Simulation summary

the reaction SiCl2SiCl3* → SiCl3* + SiCl2* on Si-terminated tetragonal MoSi2(112) precovered with 3.2 CH per nm², 1.24 nm² cell by rev-vdW-DF2 (remark: the barrier may be too high, as the path starts above the reactants' lowest state; the surface itself rearranges) → Si–Si separation in the transition state of the bond undergoing scission 2.87 angstrom, modulus of the imaginary harmonic frequency of the transition structure on a rigid slab 62 1/cm, net atomic Bader charges summed over the adsorbate in the transition state -0.48 e, zero-point energy correction to the forward activation energy -0.03 eV
the reaction SiH3SiHSiH3* → SiH3SiH* + SiH3* on Si-terminated TaSi2(10-12) by rev-vdW-DF2 (remark: the saddle has no imaginary mode on a rigid slab; the saddle is mainly another motion than the bond's breaking; further bonds break past the saddle) → Si–Si separation in the transition state of the bond undergoing scission 2.44 angstrom, net atomic Bader charges summed over the adsorbate in the transition state -0.57 e, zero-point energy correction to the forward activation energy -0.06 eV
reaction Si2H6* → 2 SiH3* on Ni/Si-terminated NiSi(111) precovered with 2.6 Si per nm², simulation cell of 1.16 nm² in the surface plane by rev-vdW-DF2 → Si–Si separation in the transition state of the bond undergoing scission 2.62 angstrom, modulus of the imaginary harmonic frequency of the transition structure on a rigid slab 46 1/cm, net atomic Bader charges summed over the adsorbate in the transition state 0.00 e, zero-point energy correction to the forward activation energy -0.02 eV
the reaction SiH3SiH2* → SiH3* + SiH2* on Si-terminated C54-TiSi2(111) by rev-vdW-DF2 → Si–Si separation in the transition state of the bond undergoing scission 2.59 angstrom, modulus of the imaginary harmonic frequency of the transition structure on a rigid slab 11 1/cm, net atomic Bader charges summed over the adsorbate in the transition state -0.19 e, zero-point energy correction to the forward activation energy -0.02 eV
the reaction SiH3SiH2SiH2* → SiH2SiH2* + SiH3* on Si-terminated PtSi(011) (axes b < a < c) by rev-vdW-DF2 → Si–Si separation in the transition state of the bond undergoing scission 2.56 angstrom, modulus of the imaginary harmonic frequency of the transition structure on a rigid slab 170 1/cm, net atomic Bader charges summed over the adsorbate in the transition state 0.21 e, zero-point energy correction to the forward activation energy -0.04 eV